An O atom (bonded to 3 In and 1 Ga at 1.90 to 2.46 Å) in a-InGaZnO4 obtained at a quenching rate of 270 K ps⁻¹ (defect-free, quenched sample 6) was studied in LAK on r2SCAN geometries (remark: such values missed their lab check; a learned potential made the glass), where its quadrupole coupling C_Q of ¹⁷O equals 2.11 MHz.